First-principles data

Compound; Symmetry; System; Functional; Remark; Result
Ga₂Rh; P4/mmm, no. 123; -; vdW-DF3-opt2; -; lowest optical phonon frequency at Γ (imaginary shown as negative) 104.0 cm⁻¹
BaAu4Bi4; I4/m; -; PBEsol; -; lowest optical phonon frequency at Γ (imaginary shown as negative) 29.01 cm⁻¹
Al₅PdY; P4/mmm, no. 123; -; PET-OMAD-S (machine-learned potential); -; lowest optical phonon frequency at Γ (imaginary shown as negative) 127.2 cm⁻¹
ZrSiS (zirconium silicon sulfide); P4/nmm, no. 129; under biaxial strain of -1% in the (110) plane; PET-OMat-S+D3(BJ) (machine-learned potential); -; lowest optical phonon frequency at Γ (imaginary shown as negative) 139.3 cm⁻¹
WNb₂Ge₂; P4/mbm, no. 127; -; PBEsol; -; lowest optical phonon frequency at Γ (imaginary shown as negative) 79.97 cm⁻¹
PdPt6Ni5; Immm; -; EAM (force field); -; lowest optical phonon frequency at Γ (imaginary shown as negative) 63.96 cm⁻¹
Al₂CoCu₂Nb; Pmma, no. 51; -; SevenNet-0 (machine-learned potential); -; lowest optical phonon frequency at Γ (imaginary shown as negative) -44.84 cm⁻¹
Ni₃PdGe₂; P3m1, no. 156; -; PET-OMat-S (machine-learned potential); -; lowest optical phonon frequency at Γ (imaginary shown as negative) 44.76 cm⁻¹
CCl₃F₃Si; C2/m, no. 12; -; PET-MAD-S 1.6+D3(BJ) (machine-learned potential); -; lowest optical phonon frequency at Γ (imaginary shown as negative) 22.76 cm⁻¹
IrRh7; Fm-3m; -; GFN1-xTB (tight binding); -; lowest optical phonon frequency at Γ (imaginary shown as negative) 101.5 cm⁻¹
RhZrLiSi; F4̄3m, no. 216; -; PBEsol; -; "lowest optical phonon frequency at Γ (imaginary shown as negative) 212.3 cm⁻¹; average high-frequency dielectric constant 17.32; isotropically averaged refractive index n(λ → ∞) 4.162; Δn (ne − no) 0.000"
SbGa₃N₂P₂; P3m1, no. 156; -; MACE-MPA-0 (machine-learned potential); -; lowest optical phonon frequency at Γ (imaginary shown as negative) 34.58 cm⁻¹
PdCo₃Ca₂Ge₂P₂; C2, no. 5; -; PET-OMat-S (machine-learned potential); -; lowest optical phonon frequency at Γ (imaginary shown as negative) 97.45 cm⁻¹
PdPt₂IrSi₄; Pm, no. 6; -; PBEsol; -; lowest optical phonon frequency at Γ (imaginary shown as negative) 60.06 cm⁻¹
ZrLi₂Rb₂Se₄; C222, no. 21; -; PET-MAD-S 1.6+D3(BJ) (machine-learned potential); -; lowest optical phonon frequency at Γ (imaginary shown as negative) 36.61 cm⁻¹
SrBaSTe; R3m, no. 160; -; LDA; -; lowest optical phonon frequency at Γ (imaginary shown as negative) 86.17 cm⁻¹
Ga₂MoTa₂; P4/mbm, no. 127; -; PET-OMAD-S (machine-learned potential); -; lowest optical phonon frequency at Γ (imaginary shown as negative) 65.70 cm⁻¹
alpha-cadmium sulfate; Pmn2₁, no. 31; -; PBEsol; -; "lowest optical phonon frequency at Γ (imaginary shown as negative) 62.97 cm⁻¹; average high-frequency dielectric constant 3.169; isotropically averaged refractive index n(λ → ∞) 1.780"
Ag3Zn; Pm-3m; -; PET-OMAD-S (machine-learned potential); -; lowest optical phonon frequency at Γ (imaginary shown as negative) 106.8 cm⁻¹
Co₈W₃Nb; P4̄m2, no. 115; -; PBEsol; -; lowest optical phonon frequency at Γ (imaginary shown as negative) -67.90 cm⁻¹
MoIrAu; P21/m; -; MACE-MPA-0 (machine-learned potential); -; lowest optical phonon frequency at Γ (imaginary shown as negative) 71.06 cm⁻¹
ZrMoSi; I4/mmm; -; PET-OMat-S (machine-learned potential); -; lowest optical phonon frequency at Γ (imaginary shown as negative) 136.3 cm⁻¹
Bi₃CuRh₄La₂; P4̄m2, no. 115; -; MACE-MPA-0 (machine-learned potential); doubtful: it relaxed to a cell whose proportions differ from the given one's by over 8%; lowest optical phonon frequency at Γ (imaginary shown as negative) 31.86 cm⁻¹
ZnGeN₂ (zinc germanium nitride); R3m, no. 160; -; PET-MAD-S 1.6 (machine-learned potential); -; lowest optical phonon frequency at Γ (imaginary shown as negative) 132.7 cm⁻¹